PdTe5 (P2/m) was studied in r²SCAN-L, where its electronic DOS in a window of about ±0.2 eV centered on the Fermi energy equals 0.408 states/eV per atom.
Ta6W5Al (0 0 1) (Immm) (6.8 Å thick layer) was studied in HSE, where its theoretical band gap Eg equals 0.00 eV.
Within r²SCAN-L, SnGe14Si (P3m1) is found to have a theoretical energy of the lowest unoccupied state relative to the highest occupied state of 0.000 eV.
Within optB88-vdW, Pd12AgSn3 (P4/mmm) is found to have an electronic DOS in a window of about ±0.4 eV centered on the Fermi energy of 0.680 states/eV per atom.
Ga replacing Ge (GaGe) (next to 2 Ge and 2 Si) in GeSi2 (Fmmm) (substitution level 1/12) was studied in HSE, where its substitution energy equals 0.61 eV.
The (11-20) surface of ZrTiNi2Ge2 (R3m) (8.1 Å film) was studied in LDA (remark: doubtful), where its work function equals 4.16 eV.
The (100) surface of Mg2ZnSSe2 (Cmc21) (12.3 Å film) was studied in rev-vdW-DF2, where its theoretical band gap Eg equals 2.43 eV.
Within r²SCAN, a neutral Nb vacancy (site 1 of 3) in Ta2Nb5 (I4/mmm) (35-atom cell, Nb-rich) is found to have an E_f of 3.00 eV.
Nb replacing Mo (NbMo) in Ta2WMo (F-43m) (substitution level 1/8) was studied in SevenNet-0 (machine-learned potential), where its substitution energy equals 0.33 eV.
A 2D sheet of titanium(II) chloride (C2/m) (layer count 1) was studied in LDA, where its theoretical minimum direct energy gap equals 0.410 eV.
Within r²SCAN, a neutral Ca vacancy (VCa) in CaTiNbIr2 (I-4m2) (25-atom supercell) is found to have an electronic DOS in a window of about ±0.4 eV centered on the Fermi energy of 0.661 states/eV per atom.
Within r²SCAN, Sc replacing Nb (ScNb) in Nb3Te (Pm-3n) (substitution level 1/24) is found to have an electronic DOS in a window of about ±0.4 eV centered on the Fermi energy of 0.483 states/eV per atom.
CsRbBi2S4 (1 0 0) (C2) (15.7 Å thick layer) was studied in r²SCAN, where its ionization potential equals 4.66 eV.
Within MACE-MPA-0 (machine-learned potential), a neutral Mg vacancy (next to 8 Mg and 4 Pt) in Mg5Pt2 (P-1) (28-atom cell, Pt-rich) is found to have an E_f of 0.53 eV.
Within MACE-MPA-0 (machine-learned potential), Zn2In2O5 (R3m) is found to have an E_form of -1.59 eV per atom.
The (001) surface of CsKO (C2/m) (13.5 Å film) was studied in LDA (remark: doubtful: it includes the strain energy of another functional's geometry), where its surface energy per unit area equals 0.30 J/m².